Simulation summary

[HSE06+D3] SbH4I (space group P4/nmm) (remark: doubtful: the differences between the cells may be largely numerical noise or rounding): bulk modulus = 15 GPa
[r2SCAN+SOC] AuCaZn3 (space group I4mm, tetragonal) (remark: doubtful: it includes the strain energy of another functional's geometry): formation energy per atom = -0.42 eV atom⁻¹
[DFT-PBEsol] Li3UO4 (space group I4/mmm), (100) surface, 11.1 Å film (remark: doubtful): work function φ = 2.08 eV
[PET-OMat-S (machine-learned potential)] CMn2ScSi2Y (space group Cm, monoclinic): frequency of the lowest Γ-point optical mode (negative values denote imaginary frequencies) = 166.5 cm⁻¹